Calculated properties

Task: estimate the r2SCAN+U result for Ba2F6V in P21/c.
Answer: V/N 17 Å3/atom

Task: estimate the hybrid DFT (HSE06) result for a F substitutional on O in Cu2MgO4 in I41/a (remark: further charges may be stable).
Answer: E(+1/0) - E_VBM 1.31 eV and E_CBM - E(+1/0) 0.81 eV

Q: What does DFT (r2SCAN) give for BO9Pr3W(10-10) in P63 (terminated by 2 O over O) (remark: 4f levels left out)?
A: The E_SS − E_V (filled surface states) is 0.93 eV and the average surface stress (f_xx + f_yy)/2 (positive in tension) is 0.4 N/m.

Q: What does hybrid DFT (HSE06) give for the (010) surface of BaGa2SiS6 in P1 (ending in S over Ga, from the bulk band edges)?
A: The electron affinity is 3.9 eV.

Task: estimate the DFT (r2SCAN) result for a (0 1 0)-oriented surface of open-framework Si (Si24) in Cmcm (terminated by Si over Si and Si, from the bulk band edges).
Answer: ionisation energy 5.0 eV
In experiments on Si (Fd-3m), the ionisation energy is 5.33 eV.

Q: What does DFT (r2SCAN) give for C3Hf2Ti2(0 0 1) in C2/m (terminated by Ti over C)?
A: The vacuum work function is 3.3 eV.

Task: estimate the DFT (r2SCAN) result for AlCr2(1 0 1) in I4/mmm (terminated by Cr over Al).
Answer: shift of the outer Cr atoms toward the vacuum, relative to the slab midplane 0.16 angstrom

Task: estimate the r2SCAN+rVV10 with HSE06 band edges result for a Sr antisite on the Tb site in AlSe5Sr2Tb in Cmc21 (in the growth that favours it most) (remark: further charges may be stable).
Answer: formation energy ΔE_f with the Fermi level at the center of the bandgap 0.48 eV